Li3TaO4 [P2/c]; r2SCAN (remark: without LO-TO splitting); top optical phonon: 808 cm⁻¹
Cu3NbTe3Se [R3m]; r²SCAN+SOC (remark: The undoped crystal's own electrons and holes change the coefficient by 10 μV/K or more up to 10¹⁸ per cm³ at 900 K, and the second set's often at heavier doping and lower temperature too. Those values hang on the gap, and on giving electrons and holes the same relaxation time. r2SCAN usually makes a gap too narrow. HSE06 gives these bands a gap of 1.40 eV); undoped conductivity over relaxation time (a, 600 K): 0.00047 ×10¹⁸ per Ω m s; undoped conductivity over relaxation time (a, 900 K): 0.020 ×10¹⁸ per Ω m s; undoped conductivity over relaxation time (c, 600 K): 0.00035 ×10¹⁸ per Ω m s; undoped conductivity over relaxation time (c, 900 K): 0.017 ×10¹⁸ per Ω m s
Bi2ZnMnO6 [R3], at 300 K; r²SCAN+U; cubic forces at classical thermal displacements percent of harmonic: 15; four phonon percent of heat carrying phonons scattering: 12; tunnelling percent of conductivity: 17
MgHg2S3 [Cmc21], at 300 K; r²SCAN+rVV10; frequency below which heat is carried in 100 nm grains (50%): 27 cm-1; frequency below which heat is carried in 100 nm grains (90%): 151 cm-1